* Mg2Zn2STe3 in Pmm2: SCAN conduction-band effective mass 0.18 m_e
* Ga2AlBSb4 in P3m1, no. 156, +1% (0001) biaxial strain: OFR2 DOS within ~0.2 eV of EF 0.044 states/eV per atom, strain energy per atom 1.711 meV/atom, average in-plane stress (tensile positive) 1.252 GPa
* MgNiSc2 in P4/mmm, no. 123: BEEF-vdW cell volume per atom 19.1 Å^3/atom
* CaY2Al9 in R-3m, no. 166: DFT (LDA) DOS within ~0.4 eV of EF 0.469 states/eV per atom
* IrNi in P4/mmm, no. 123, with the lattice vectors of IrRh: hybrid DFT (HSE06) calculated E_gap 0.00 eV
* Ag5AuCu2 in I4/mmm, no. 139: hybrid DFT (HSE06) (remark: doubtful: it includes the strain energy of another functional's geometry) ΔEf 0.03 eV/atom
* In7NAs6 in R3: PET-OMat-S (machine-learned potential) elastic tensor component C44 22.81 GPa, Hill-averaged Poisson ratio 0.289, empirically predicted hardness HV 3.937 GPa, aggregate compressional wave velocity VP 3.985 km/s, speed of sound (shear waves, polycrystal) 2.171 km/s, θD from elastic constants 239.8 K
* V2Ru3Zn in P4/mmm, -0.8% uniaxial strain along [001]: hybrid DFT (HSE06) cell volume per atom 13.2 Å^3/atom
* Sr2SbI in R-3m, no. 166: M11 calculated direct band gap 5.894 eV
* scheelite-type BaWO4 in I41/a: DFT-PBEsol cell volume per atom 16.4 Å^3/atom
* Ti4CuZn in P4/mmm, no. 123: r2SCAN+SOC cell volume per atom 15.6 Å^3/atom
* Mo3Ag in P2/m: DFT-PBEsol B0 212 GPa
* Ti3NbGa2N2 in P3m1, no. 156: hybrid DFT (HSE06) cell volume per atom 13.0 Å^3/atom
* CaCuIn2 in Cmcm, no. 63, pressure: 0.5 GPa: DFT-PBEsol (remark: without LO-TO splitting) top zone-centre optical mode 191 cm-1
* Ni5PtCo2 in I4/mmm, no. 139: PET-OMat-S (machine-learned potential) Hill shear modulus 97.30 GPa, aggregate Young's modulus Y (VRH) 249.3 GPa, largest normal-mode wavenumber at the simulation cell's Brillouin-zone center 284.6 cm-1, formation energy referenced to the Pm-3m phases of Ni3Co and Pt3Co -10.99 meV/atom, Hill-averaged Poisson ratio 0.281, aggregate compressional wave velocity VP 5.409 km/s
* GaB3Sb2As2 in Cm, no. 8, [010] axis strained uniaxially by -2%: DFT-PBEsol lowest Γ-point phonon frequency excluding acoustic modes (imaginary reported as negative) 51.44 cm-1
* Hf2TiNbN in P4/mmm, no. 123: hybrid DFT (HSE06) DOS within ~0.2 eV of EF 0.428 states/eV per atom
* RuCu3Ni2 in P3m1, no. 156: PET-OMat-S (machine-learned potential) B0 182 GPa
* ScZrSnN in P-3m1, no. 164: hybrid DFT (HSE06) (remark: without LO-TO splitting) top zone-centre optical mode 526 cm-1
* Ga3AlAsSb2P in Pm, no. 6: HISS+SOC conduction-band effective mass 0.18 m_e
* BaPtWO6 in P312, no. 149: AM05 mean high-frequency relative permittivity 5.148, orientationally averaged refractive index in the long-wavelength limit 2.269, birefringence Δn (ne − no) -0.576
* Ca2CuAuZn4Sn2 in Amm2, no. 38: DFT-PBEsol cell volume per atom 20.2 Å^3/atom
* NbCrN in P4/nmm, +2% uniaxial strain along [001]: r2SCAN+SOC calculated E_gap 0.00 eV
* NbZn in P2_1/m, no. 11, with the lattice vectors of MoZn: DFT (r2SCAN) DOS within ~0.2 eV of EF 0.582 states/eV per atom, direction-averaged Drude plasma frequency 4.626 eV, product of resistivity and electron mean free path, averaged over directions 11.49 10⁻¹⁶ Ω m²